DFT results

Task: estimate the r2SCAN+rVV10 result for SrMn2Sb2 in P-3m1.
Answer: m*_DOS,e 2.13 m_0, lightest principal electron mass 0.66 m_0, effective electron mass mn* in the direction of largest mass 1.22 m_0, energy of the next band above the CBM at the same k-point, relative to the CBM 0.93 eV, m*_DOS,h 0.83 m_0 and lowest hole effective mass in any crystal direction 0.31 m_0

Q: What does r2SCAN+rVV10 give for the lithium manganese arsenide LiMnAs in P4/nmm?
A: The m*_DOS,e is 5.39 m_0, the lightest principal electron mass is 1.58 m_0, the effective electron mass mn* in the direction of largest mass is 4.54 m_0, the energy of the next band above the CBM at the same k-point, relative to the CBM is 0.00 eV, the m*_DOS,h is 2.44 m_0 and the lowest hole effective mass in any crystal direction is 0.61 m_0.

Task: estimate the r2SCAN+rVV10 result for IrIBr2 in C2/m.
Answer: m*_DOS,e 4.49 m_0, lightest principal electron mass 1.06 m_0, effective electron mass mn* in the direction of largest mass 2.27 m_0, energy of the next band above the CBM at the same k-point, relative to the CBM 0.36 eV, m*_DOS,h 1.24 m_0 and lowest hole effective mass in any crystal direction 0.82 m_0

Q: What does r2SCAN+rVV10 give for the mercury indium selenide HgIn2Se4 in Pc?
A: The m*_DOS,e is 0.12 m_0, the lightest principal electron mass is 0.11 m_0, the effective electron mass mn* in the direction of largest mass is 0.14 m_0, the energy of the next band above the CBM at the same k-point, relative to the CBM is 0.92 eV, the m*_DOS,h is 1.42 m_0 and the lowest hole effective mass in any crystal direction is 1.10 m_0.

Task: estimate the r2SCAN+rVV10 result for SrCd2As2 in P-3m1.
Answer: m*_DOS,e 0.09 m_0, lightest principal electron mass 0.07 m_0, effective electron mass mn* in the direction of largest mass 0.20 m_0, energy of the next band above the CBM at the same k-point, relative to the CBM 0.26 eV, m*_DOS,h 0.69 m_0 and lowest hole effective mass in any crystal direction 0.30 m_0

Task: estimate the r2SCAN+rVV10 result for InGa2AsP2 in Cm.
Answer: m*_DOS,e 0.09 m_0, lightest principal electron mass 0.09 m_0, effective electron mass mn* in the direction of largest mass 0.10 m_0, energy of the next band above the CBM at the same k-point, relative to the CBM 0.93 eV, m*_DOS,h 0.61 m_0 and lowest hole effective mass in any crystal direction 0.19 m_0

Task: estimate the r2SCAN+D4 result for Cu4SI2 in P21.
Answer: m*_DOS,e 0.39 m_0, minimum energy separation to the next conduction band for states near the CBM 0.05 eV, lightest principal electron mass 0.26 m_0, effective electron mass mn* in the direction of largest mass 0.70 m_0, energy of the next band above the CBM at the same k-point, relative to the CBM 0.12 eV and m*_DOS,h 3.34 m_0

Task: estimate the r2SCAN+rVV10 result for Hg3Se2Br2 in P-4m2.
Answer: m*_DOS,e 0.07 m_0, lightest principal electron mass 0.07 m_0, effective electron mass mn* in the direction of largest mass 0.12 m_0, energy of the next band above the CBM at the same k-point, relative to the CBM 2.40 eV, m*_DOS,h 1.59 m_0 and lowest hole effective mass in any crystal direction 0.61 m_0

Q: What does r2SCAN+rVV10 give for the strontium calcium antimonide SrCa2Sb2 in P-3m1?
A: The m*_DOS,e is 1.48 m_0, the lightest principal electron mass is 0.57 m_0, the effective electron mass mn* in the direction of largest mass is 0.98 m_0, the energy of the next band above the CBM at the same k-point, relative to the CBM is 1.12 eV, the m*_DOS,h is 0.94 m_0 and the lowest hole effective mass in any crystal direction is 0.28 m_0.

Task: estimate the DFT (r2SCAN) result for Dion–Jacobson layered perovskite RbCa2Nb3O10.
Answer: m*_DOS,e 0.91 m_0, lightest principal electron mass 0.31 m_0, energy of the next band above the CBM at the same k-point, relative to the CBM 0.11 eV, m*_DOS,h 9.28 m_0, lowest hole effective mass in any crystal direction 2.33 m_0 and VB1–VB2 splitting at the VBM 0.00 eV

Q: What does r2SCAN+rVV10 give for Cd3PCl3 in P-3m1?
A: The m*_DOS,e is 0.28 m_0, the lightest principal electron mass is 0.27 m_0, the effective electron mass mn* in the direction of largest mass is 0.30 m_0, the energy of the next band above the CBM at the same k-point, relative to the CBM is 1.49 eV, the m*_DOS,h is 21.17 m_0 and the lowest hole effective mass in any crystal direction is 16.46 m_0.

Q: What does r2SCAN+rVV10 give for the lithium indium iodide Li4InI5 in I4/m?
A: The m*_DOS,e is 1.16 m_0, the lightest principal electron mass is 0.17 m_0, the effective electron mass mn* in the direction of largest mass is 0.85 m_0, the energy of the next band above the CBM at the same k-point, relative to the CBM is 0.35 eV, the m*_DOS,h is 1.81 m_0 and the lowest hole effective mass in any crystal direction is 0.14 m_0.

Task: estimate the DFT (r2SCAN) result for BaSn2V2O8 in R-3m.
Answer: m*_DOS,e 5.26 m_0, lightest principal electron mass 1.92 m_0, effective electron mass mn* in the direction of largest mass 4.13 m_0, energy of the next band above the CBM at the same k-point, relative to the CBM 0.06 eV, m*_DOS,h 2.49 m_0 and lowest hole effective mass in any crystal direction 1.56 m_0

Measurements on CuI (F-43m) find an electron mass of 0.33 m_e.
Q: What does r2SCAN+D4 give for tetragonal CuI?
A: The m*_DOS,e is 0.24 m_0, the minimum energy separation to the next conduction band for states near the CBM is 1.25 eV, the lightest principal electron mass is 0.24 m_0, the effective electron mass mn* in the direction of largest mass is 0.26 m_0, the energy of the next band above the CBM at the same k-point, relative to the CBM is 1.34 eV and the m*_DOS,h is 2.02 m_0.

Task: estimate the DFT (r2SCAN) result for the lead titanium oxide PbTiO3 in Amm2.
Answer: m*_DOS,e 1.07 m_0, lightest principal electron mass 0.64 m_0, effective electron mass mn* in the direction of largest mass 1.67 m_0, energy of the next band above the CBM at the same k-point, relative to the CBM 0.52 eV, m*_DOS,h 0.58 m_0 and lowest hole effective mass in any crystal direction 0.31 m_0

Q: What does DFT (r2SCAN) give for Zn2GeO4 in I-42d?
A: The m*_DOS,e is 0.28 m_0, the lightest principal electron mass is 0.28 m_0, the effective electron mass mn* in the direction of largest mass is 0.29 m_0, the energy of the next band above the CBM at the same k-point, relative to the CBM is 3.40 eV, the m*_DOS,h is 15.43 m_0 and the lowest hole effective mass in any crystal direction is 4.71 m_0.

Task: estimate the DFT (r2SCAN) result for Sb2SiO5 in Cmc21.
Answer: m*_DOS,e 0.51 m_0, lightest principal electron mass 0.41 m_0, effective electron mass mn* in the direction of largest mass 0.61 m_0, energy of the next band above the CBM at the same k-point, relative to the CBM 0.36 eV, m*_DOS,h 5.19 m_0 and lowest hole effective mass in any crystal direction 2.39 m_0

Task: estimate the r2SCAN+rVV10 result for the lithium gold nitride Li10AuN3 in Pmmm.
Answer: m*_DOS,e 0.74 m_0, lightest principal electron mass 0.14 m_0, effective electron mass mn* in the direction of largest mass 1.87 m_0, energy of the next band above the CBM at the same k-point, relative to the CBM 0.98 eV, m*_DOS,h 2.48 m_0 and lowest hole effective mass in any crystal direction 0.72 m_0

Task: estimate the DFT (r2SCAN) result for RbCd3V3O11 in P21/c.
Answer: m*_DOS,e 11.37 m_0, lightest principal electron mass 9.52 m_0, effective electron mass mn* in the direction of largest mass 41.53 m_0, energy of the next band above the CBM at the same k-point, relative to the CBM 0.00 eV, m*_DOS,h 4.48 m_0 and lowest hole effective mass in any crystal direction 2.50 m_0

Q: What does r2SCAN+rVV10 give for LiScNiSn in F-43m?
A: The m*_DOS,e is 5.31 m_0, the lightest principal electron mass is 1.00 m_0, the effective electron mass mn* in the direction of largest mass is 1.00 m_0, the energy of the next band above the CBM at the same k-point, relative to the CBM is 1.55 eV, the m*_DOS,h is 2.25 m_0 and the lowest hole effective mass in any crystal direction is 0.41 m_0.

Task: estimate the DFT (r2SCAN) result for the calcium nitride Ca3N2 in C2/m.
Answer: m*_DOS,e 0.32 m_0, lightest principal electron mass 0.28 m_0, effective electron mass mn* in the direction of largest mass 0.37 m_0, energy of the next band above the CBM at the same k-point, relative to the CBM 0.84 eV, m*_DOS,h 2.31 m_0 and lowest hole effective mass in any crystal direction 1.01 m_0

Q: What does r2SCAN+rVV10 give for Al2SeS2 in Cc?
A: The m*_DOS,e is 1.87 m_0, the lightest principal electron mass is 0.31 m_0, the effective electron mass mn* in the direction of largest mass is 1.67 m_0, the energy of the next band above the CBM at the same k-point, relative to the CBM is 0.66 eV, the m*_DOS,h is 2.90 m_0 and the lowest hole effective mass in any crystal direction is 0.57 m_0.

Task: estimate the r2SCAN+rVV10 result for TlIn3I2Br2 in Pmm2.
Answer: m*_DOS,e 0.42 m_0, lightest principal electron mass 0.17 m_0, effective electron mass mn* in the direction of largest mass 0.43 m_0, energy of the next band above the CBM at the same k-point, relative to the CBM 0.76 eV, m*_DOS,h 0.80 m_0 and lowest hole effective mass in any crystal direction 0.15 m_0

Q: What does DFT (r2SCAN) give for the calcium zinc phosphide CaZn2P2 in P-3m1?
A: The m*_DOS,e is 1.23 m_0, the lightest principal electron mass is 0.25 m_0, the effective electron mass mn* in the direction of largest mass is 1.40 m_0, the energy of the next band above the CBM at the same k-point, relative to the CBM is 2.13 eV, the m*_DOS,h is 0.70 m_0 and the lowest hole effective mass in any crystal direction is 0.31 m_0.